PET-OMat-S (machine-learned potential) run on orthorhombic AlAuCuGa (space group Cmme, orthorhombic) finished: compression modulus = 85 GPa
DD-r2SCANH run on tetragonal Al2CTe (space group I-42d, tetragonal) finished: computed smallest valence-to-conduction band gap at the same k-point = 1.632 eV